{"formula": "amorphous Ga-Zn oxide (Ga:Zn = 1:1)", "case": "O atom (neighbours Ga at 1.80 Å (which has 4 O), Ga at 1.84 Å (4 O), Zn at 1.96 Å (4 O)), defect-free, quenched sample 5, 1 eV broadening, energy scale calibrated to ZnO's measured peak", "xc": "r2SCAN with half a core hole", "remark": "not checked against measurements; a learned potential made the glass", "O K-edge XANES peak height (absolute cross section, peak 1 of 2) [Mb]": 1.29, "maximum cross-section σ_max of O K-edge absorption peak 2 of 2 [Mb]": 0.89}
{"formula": "amorphous In-Zn oxide (In:Zn = 1:2)", "case": "O atom (neighbours Zn at 1.96 Å (which has 4 O), Zn at 2.00 Å (4 O), Zn at 2.12 Å (5 O), In at 2.23 Å (6 O)), defect-free, quenched sample 4, 1 eV broadening, energy scale calibrated to ZnO's measured peak", "xc": "LAK with a full core hole on r2SCAN geometries", "remark": "not checked against measurements; a learned potential made the glass", "O K-edge XANES peak height (absolute cross section, peak 1 of 2) [Mb]": 1.22, "maximum cross-section σ_max of O K-edge absorption peak 2 of 2 [Mb]": 0.73}
{"formula": "amorphous indium gallium zinc oxide with an atomic ratio of In:Ga:Zn = 2:3:1", "case": "O atom (neighbours Ga at 1.92 Å (which has 4 O), Ga at 1.93 Å (4 O), Zn at 2.22 Å (4 O), Zn at 2.25 Å (4 O); 1.72 Å from the defect) at an O vacancy (charge +2; the missing O was bonded to 2 Ga and 1 Zn; nearest metals Ga at 2.0 Å, Zn at 2.1 Å, Zn at 2.7 Å, Ga at 3.2 Å and Ga at 3.2 Å), convolved with a 1 eV broadening function, energies calibrated on the observed peak of ZnO", "xc": "r2SCAN with a full core hole", "remark": "not checked against measurements; a learned potential made the glass; includes a lasting rearrangement of the glass", "O K-edge XANES peak height (absolute cross section, peak 1 of 2) [Mb]": 1.53, "maximum cross-section σ_max of O K-edge absorption peak 2 of 2 [Mb]": 0.99}
{"formula": "amorphous In-Ga oxide (In:Ga = 1:1)", "case": "O atom (of a hydroxyl; neighbours In at 2.18 Å (which has 5 O), In at 2.18 Å (6 O), In at 2.39 Å (6 O); H at 0.976 Å; 0.98 Å from the defect) at interstitial H (charge +1; as a hydroxyl; nearest metals In at 2.5 Å, In at 2.6 Å, In at 2.7 Å, Ga at 2.8 Å and Ga at 2.8 Å), 1 eV broadening, energy scale calibrated to ZnO's measured peak", "xc": "r2SCAN with half a core hole", "remark": "not checked against measurements; a learned potential made the glass; includes a lasting rearrangement of the glass", "O K-edge XANES peak height (absolute cross section, peak 1 of 2) [Mb]": 0.90, "maximum cross-section σ_max of O K-edge absorption peak 2 of 2 [Mb]": 1.43}
{"formula": "amorphous indium gallium zinc oxide with an atomic ratio of In:Ga:Zn = 1:4:1", "case": "mean spectrum of 8 random O atoms, defect-free, melt-quenched sample 7, broadened by 1 eV, energy scale aligned to the experimental peak of ZnO", "xc": "LAK with a full core hole on r2SCAN geometries", "remark": "not checked against measurements; a learned potential made the glass", "peak photoabsorption cross section in the single-peaked O K-edge spectrum [Mb]": 0.94}
{"formula": "amorphous oxide of In and Zn in the atomic ratio 1:5", "case": "O atom (neighbours Zn at 1.84 Å (which has 4 O), Zn at 1.96 Å (4 O), Zn at 2.00 Å (5 O), In at 2.54 Å (5 O)), defect-free, melt-quenched sample 2, broadened by 1 eV, energy scale aligned to the experimental peak of ZnO", "xc": "r2SCAN with half a core hole", "remark": "not checked against measurements; a learned potential made the glass", "O K-edge XANES peak height (absolute cross section, peak 1 of 4) [Mb]": 0.75, "maximum cross-section σ_max of O K-edge absorption peak 2 of 4 [Mb]": 1.24, "maximum cross-section of the 3rd of 4 peaks in the O K-edge absorption spectrum [Mb]": 0.60, "O K-edge absorption cross section at the 4th of 4 peaks [Mb]": 0.46}
{"formula": "amorphous indium gallium zinc oxide with an atomic ratio of In:Ga:Zn = 1:3:2", "case": "O atom (of a hydroxyl; neighbours Ga at 1.92 Å (which has 5 O), In at 2.18 Å (5 O); H at 0.980 Å; 0.98 Å from the defect) at interstitial H (charge +1; as a hydroxyl; nearest metals Ga at 2.5 Å, In at 2.6 Å, Zn at 2.7 Å, Ga at 2.9 Å and Ga at 3.3 Å), convolved with a 1 eV broadening function, energies calibrated on the observed peak of ZnO", "xc": "LAK with a full core hole on r2SCAN geometries", "remark": "not checked against measurements; a learned potential made the glass", "O K-edge XANES peak height (absolute cross section, peak 1 of 3) [Mb]": 1.32, "maximum cross-section σ_max of O K-edge absorption peak 2 of 3 [Mb]": 0.86, "maximum cross-section of the 3rd of 3 peaks in the O K-edge absorption spectrum [Mb]": 0.50}
{"formula": "amorphous Ga-Zn oxide (Ga:Zn = 1:2)", "case": "O atom (neighbours Ga at 1.84 Å (which has 4 O), Zn at 2.03 Å (5 O), Zn at 2.04 Å (5 O), Zn at 2.04 Å (4 O)), defect-free, quenched sample 1, 1 eV broadening, energy scale calibrated to ZnO's measured peak", "xc": "r2SCAN with half a core hole", "remark": "not checked against measurements; a learned potential made the glass", "O K-edge XANES peak height (absolute cross section, peak 1 of 2) [Mb]": 1.21, "maximum cross-section σ_max of O K-edge absorption peak 2 of 2 [Mb]": 0.86}
{"formula": "amorphous In-Ga-Zn oxide (In:Ga:Zn = 3:1:1)", "case": "O atom (neighbours Ga at 2.09 Å (which has 5 O), In at 2.18 Å (5 O), In at 2.18 Å (6 O), Zn at 2.29 Å (4 O), In at 2.29 Å (6 O)), defect-free, quenched sample 7, 1 eV broadening, energy scale calibrated to ZnO's measured peak", "xc": "r2SCAN with a full core hole", "remark": "not checked against measurements; a learned potential made the glass", "O K-edge XANES peak height (absolute cross section, peak 1 of 4) [Mb]": 1.12, "maximum cross-section σ_max of O K-edge absorption peak 2 of 4 [Mb]": 0.72, "maximum cross-section of the 3rd of 4 peaks in the O K-edge absorption spectrum [Mb]": 0.61, "O K-edge absorption cross section at the 4th of 4 peaks [Mb]": 0.49}
{"formula": "amorphous indium gallium zinc oxide with an atomic ratio of In:Ga:Zn = 1:1:4", "case": "O atom (neighbours Ga at 1.90 Å (which has 4 O), Ga at 1.91 Å (4 O), Zn at 1.95 Å (4 O), Zn at 2.27 Å (4 O); 1.59 Å from the defect) at an O vacancy (charge +2; the missing O was bonded to 1 In, 1 Ga and 2 Zn; nearest metals Zn at 2.1 Å, Zn at 2.3 Å, Ga at 2.3 Å, In at 2.6 Å and Ga at 2.9 Å), convolved with a 1 eV broadening function, energies calibrated on the observed peak of ZnO", "xc": "r2SCAN with half a core hole", "remark": "not checked against measurements; a learned potential made the glass", "O K-edge XANES peak height (absolute cross section, peak 1 of 3) [Mb]": 1.45, "maximum cross-section σ_max of O K-edge absorption peak 2 of 3 [Mb]": 1.39, "maximum cross-section of the 3rd of 3 peaks in the O K-edge absorption spectrum [Mb]": 0.46}
{"formula": "low-density a-InGaZnO4 (ρ = 5.24 g/cm³)", "case": "O atom (neighbours Ga at 1.82 Å (which has 4 O), Zn at 1.88 Å (4 O), In at 2.16 Å (5 O)), defect-free, melt-quenched sample 7, broadened by 1 eV, energy scale aligned to the experimental peak of ZnO", "xc": "r2SCAN with half a core hole", "remark": "not checked against measurements; a learned potential made the glass", "O K-edge XANES peak height (absolute cross section, peak 1 of 4) [Mb]": 1.29, "maximum cross-section σ_max of O K-edge absorption peak 2 of 4 [Mb]": 0.92, "maximum cross-section of the 3rd of 4 peaks in the O K-edge absorption spectrum [Mb]": 1.00, "O K-edge absorption cross section at the 4th of 4 peaks [Mb]": 0.47}
{"formula": "amorphous oxide of In and Ga in the atomic ratio 2:1", "case": "O atom (neighbours Ga at 1.88 Å (which has 4 O), In at 2.27 Å (5 O), In at 2.28 Å (6 O), In at 2.30 Å (6 O)), defect-free, melt-quenched sample 5, broadened by 1 eV, energy scale aligned to the experimental peak of ZnO", "xc": "LAK with a full core hole on r2SCAN geometries", "remark": "not checked against measurements; a learned potential made the glass", "O K-edge XANES peak height (absolute cross section, peak 1 of 2) [Mb]": 1.17, "maximum cross-section σ_max of O K-edge absorption peak 2 of 2 [Mb]": 0.89}
{"formula": "amorphous oxide of In and Ga in the atomic ratio 1:5", "case": "O atom (neighbours Ga at 1.81 Å (which has 4 O), Ga at 1.82 Å (4 O)), defect-free, melt-quenched sample 8, broadened by 1 eV, energy scale aligned to the experimental peak of ZnO", "xc": "r2SCAN with a full core hole", "remark": "not checked against measurements; a learned potential made the glass", "O K-edge XANES peak height (absolute cross section, peak 1 of 4) [Mb]": 1.03, "maximum cross-section σ_max of O K-edge absorption peak 2 of 4 [Mb]": 0.76, "maximum cross-section of the 3rd of 4 peaks in the O K-edge absorption spectrum [Mb]": 0.54, "O K-edge absorption cross section at the 4th of 4 peaks [Mb]": 0.51}
{"formula": "amorphous Ga-Zn oxide (Ga:Zn = 1:5)", "case": "O atom (neighbours Ga at 1.87 Å (which has 4 O), Zn at 1.96 Å (4 O), Zn at 2.02 Å (3 O), Zn at 2.26 Å (4 O); 2.62 Å from the defect) at an O vacancy (charge 0; the missing O was bonded to 1 Ga and 2 Zn; nearest metals Ga at 1.5 Å, Zn at 1.5 Å, Zn at 1.8 Å, Ga at 3.1 Å and Zn at 3.2 Å), 1 eV broadening, energy scale calibrated to ZnO's measured peak", "xc": "r2SCAN with a full core hole", "remark": "not checked against measurements; a learned potential made the glass", "O K-edge XANES peak height (absolute cross section, peak 1 of 2) [Mb]": 1.13, "maximum cross-section σ_max of O K-edge absorption peak 2 of 2 [Mb]": 0.52}
{"formula": "amorphous oxide of In and Ga in the atomic ratio 1:2", "case": "O atom (neighbours Ga at 1.88 Å (which has 5 O), Ga at 1.90 Å (4 O), Ga at 1.92 Å (4 O)), defect-free, melt-quenched sample 4, broadened by 1 eV, energy scale aligned to the experimental peak of ZnO", "xc": "LAK with a full core hole on r2SCAN geometries", "remark": "not checked against measurements; a learned potential made the glass", "O K-edge XANES peak height (absolute cross section, peak 1 of 3) [Mb]": 1.26, "maximum cross-section σ_max of O K-edge absorption peak 2 of 3 [Mb]": 0.72, "maximum cross-section of the 3rd of 3 peaks in the O K-edge absorption spectrum [Mb]": 0.37}
{"formula": "amorphous In-Ga oxide (In:Ga = 3:1)", "case": "O atom (neighbours Ga at 1.85 Å (which has 4 O), In at 2.12 Å (5 O), In at 2.14 Å (7 O)), defect-free, quenched sample 5, 1 eV broadening, energy scale calibrated to ZnO's measured peak", "xc": "LAK with a full core hole on r2SCAN geometries", "remark": "not checked against measurements; a learned potential made the glass", "O K-edge XANES peak height (absolute cross section, peak 1 of 3) [Mb]": 1.06, "maximum cross-section σ_max of O K-edge absorption peak 2 of 3 [Mb]": 0.70, "maximum cross-section of the 3rd of 3 peaks in the O K-edge absorption spectrum [Mb]": 0.64}
{"formula": "amorphous oxide of In and Zn in the atomic ratio 2:1", "case": "O atom (neighbours Zn at 2.02 Å (which has 4 O), In at 2.06 Å (5 O), In at 2.16 Å (4 O), In at 2.24 Å (6 O)), defect-free, melt-quenched sample 1, broadened by 1 eV, energy scale aligned to the experimental peak of ZnO", "xc": "LAK with a full core hole on r2SCAN geometries", "remark": "not checked against measurements; a learned potential made the glass", "O K-edge XANES peak height (absolute cross section, peak 1 of 3) [Mb]": 0.62, "maximum cross-section σ_max of O K-edge absorption peak 2 of 3 [Mb]": 1.12, "maximum cross-section of the 3rd of 3 peaks in the O K-edge absorption spectrum [Mb]": 0.76}
{"formula": "amorphous In-Ga-Zn oxide (In:Ga:Zn = 3:2:1)", "case": "O atom (neighbours Ga at 1.88 Å (which has 4 O), Ga at 2.02 Å (5 O), In at 2.29 Å (5 O), In at 2.39 Å (6 O)), defect-free, quenched sample 4, 1 eV broadening, energy scale calibrated to ZnO's measured peak", "xc": "r2SCAN with half a core hole", "remark": "not checked against measurements; a learned potential made the glass", "O K-edge XANES peak height (absolute cross section, peak 1 of 4) [Mb]": 1.06, "maximum cross-section σ_max of O K-edge absorption peak 2 of 4 [Mb]": 1.00, "maximum cross-section of the 3rd of 4 peaks in the O K-edge absorption spectrum [Mb]": 0.93, "O K-edge absorption cross section at the 4th of 4 peaks [Mb]": 0.66}
{"formula": "amorphous indium gallium zinc oxide with an atomic ratio of In:Ga:Zn = 2:1:2", "case": "O atom (neighbours Ga at 1.88 Å (which has 4 O), In at 2.06 Å (5 O), In at 2.30 Å (6 O); 2.24 Å from the defect) at an O vacancy (charge +2; the missing O was bonded to 2 In and 1 Ga; nearest metals Ga at 2.0 Å, In at 2.2 Å, In at 2.5 Å, Ga at 3.3 Å and Zn at 3.6 Å), convolved with a 1 eV broadening function, energies calibrated on the observed peak of ZnO", "xc": "LAK with a full core hole on r2SCAN geometries", "remark": "not checked against measurements; a learned potential made the glass; includes a lasting rearrangement of the glass", "O K-edge XANES peak height (absolute cross section, peak 1 of 4) [Mb]": 0.81, "maximum cross-section σ_max of O K-edge absorption peak 2 of 4 [Mb]": 0.72, "maximum cross-section of the 3rd of 4 peaks in the O K-edge absorption spectrum [Mb]": 0.53, "O K-edge absorption cross section at the 4th of 4 peaks [Mb]": 0.35}
{"formula": "amorphous In-Ga-Zn oxide (In:Ga:Zn = 1:1:2)", "case": "O atom (neighbours Zn at 1.89 Å (which has 4 O), Zn at 2.04 Å (5 O), Zn at 2.09 Å (4 O), Zn at 2.10 Å (4 O)), defect-free, quenched sample 6, 1 eV broadening, energy scale calibrated to ZnO's measured peak", "xc": "r2SCAN with half a core hole", "remark": "not checked against measurements; a learned potential made the glass", "O K-edge XANES peak height (absolute cross section, peak 1 of 2) [Mb]": 1.45, "maximum cross-section σ_max of O K-edge absorption peak 2 of 2 [Mb]": 0.47}
{"formula": "amorphous In-Zn oxide (In:Zn = 5:1)", "case": "O atom (neighbours In at 2.02 Å (which has 5 O), In at 2.09 Å (5 O), In at 2.10 Å (3 O); 2.88 Å from the defect) at an O vacancy (charge 0; the missing O was bonded to 1 In and 2 Zn; nearest metals In at 1.7 Å, Zn at 1.7 Å, Zn at 2.6 Å, In at 3.5 Å and In at 3.6 Å), 1 eV broadening, energy scale calibrated to ZnO's measured peak", "xc": "r2SCAN with a full core hole", "remark": "not checked against measurements; a learned potential made the glass", "O K-edge XANES peak height (absolute cross section, peak 1 of 4) [Mb]": 0.96, "maximum cross-section σ_max of O K-edge absorption peak 2 of 4 [Mb]": 0.66, "maximum cross-section of the 3rd of 4 peaks in the O K-edge absorption spectrum [Mb]": 0.56, "O K-edge absorption cross section at the 4th of 4 peaks [Mb]": 0.42}
{"formula": "amorphous In2O3", "case": "O atom (neighbours In at 2.00 Å (which has 5 O), In at 2.07 Å (5 O), In at 2.12 Å (5 O)), defect-free, quenched sample 5, 1 eV broadening, energy scale calibrated to ZnO's measured peak", "xc": "r2SCAN with half a core hole", "remark": "not checked against measurements; a learned potential made the glass", "O K-edge XANES peak height (absolute cross section, peak 1 of 4) [Mb]": 1.25, "maximum cross-section σ_max of O K-edge absorption peak 2 of 4 [Mb]": 0.62, "maximum cross-section of the 3rd of 4 peaks in the O K-edge absorption spectrum [Mb]": 0.94, "O K-edge absorption cross section at the 4th of 4 peaks [Mb]": 0.47}
{"formula": "amorphous oxide of Ga and Zn in the atomic ratio 2:1", "case": "O atom (neighbours Ga at 1.85 Å (which has 4 O), Ga at 1.86 Å (4 O), Ga at 1.93 Å (3 O); 3.13 Å from the defect) at an O vacancy (charge 0; the missing O was bonded to 3 Ga; nearest metals Ga at 1.4 Å, Ga at 1.6 Å, Ga at 2.3 Å, Ga at 3.4 Å and Zn at 3.4 Å), convolved with a 1 eV broadening function, energies calibrated on the observed peak of ZnO", "xc": "r2SCAN with a full core hole", "remark": "not checked against measurements; a learned potential made the glass", "O K-edge XANES peak height (absolute cross section, peak 1 of 3) [Mb]": 1.23, "maximum cross-section σ_max of O K-edge absorption peak 2 of 3 [Mb]": 1.06, "maximum cross-section of the 3rd of 3 peaks in the O K-edge absorption spectrum [Mb]": 0.41}
{"formula": "amorphous indium gallium zinc oxide with an atomic ratio of In:Ga:Zn = 2:2:1", "case": "O atom (neighbours Ga at 1.86 Å (which has 4 O), Zn at 1.95 Å (4 O), Zn at 1.97 Å (4 O)), defect-free, melt-quenched sample 5, broadened by 1 eV, energy scale aligned to the experimental peak of ZnO", "xc": "r2SCAN with a full core hole", "remark": "not checked against measurements; a learned potential made the glass", "O K-edge XANES peak height (absolute cross section, peak 1 of 2) [Mb]": 1.02, "maximum cross-section σ_max of O K-edge absorption peak 2 of 2 [Mb]": 0.90}
{"formula": "amorphous indium gallium zinc oxide with an atomic ratio of In:Ga:Zn = 10:1:1", "case": "O atom (neighbours In at 2.07 Å (which has 5 O), In at 2.19 Å (5 O), In at 2.19 Å (6 O)), defect-free, melt-quenched sample 5, broadened by 1 eV, energy scale aligned to the experimental peak of ZnO", "xc": "r2SCAN with a full core hole", "remark": "not checked against measurements; a learned potential made the glass", "O K-edge XANES peak height (absolute cross section, peak 1 of 3) [Mb]": 1.14, "maximum cross-section σ_max of O K-edge absorption peak 2 of 3 [Mb]": 0.59, "maximum cross-section of the 3rd of 3 peaks in the O K-edge absorption spectrum [Mb]": 0.82}